DFT results

compound & system & functional & remark & segregation energy from an interstitial site in bulk Cu (negative if bound) [eV] \\
\hline
N impurity in the Σ17 (410)/[001] symmetrical tilt grain boundary of fcc Cu & solute at the most compressed Cu site of the GB, 1 atom per 0.79 nm² & DFT (r2SCAN) & this method missed its lab check & -0.24 \\
B segregant at the Ti-terminated Cu(111)/TiN(111) coincidence interface & most stable interstitial configuration, interfacial area of 0.66 nm² per solute, 4:3 surface-cell matching, rotated 30°, strains of -2.4% and -2.4% applied to TiN & DFT (r2SCAN) & not checked against measurements; an idealized interface, with no sites tried inside the TiN & -1.38 \\